* -2%-strained Os(1 ML)/Ag(111) surface with adsorbed oxygen: the mean of r2SCAN and BEEF-vdW O adsorption energy at 1/4 ML -3.68 eV, energy of swapping the top two layers under oxygen 1.2 eV/atom
* structure II of the Σ3(111) boundary in W containing a monovacancy on the tight site: r2SCAN (on a learned potential's structure, coarse mesh) segregation energy per defect -4.28 eV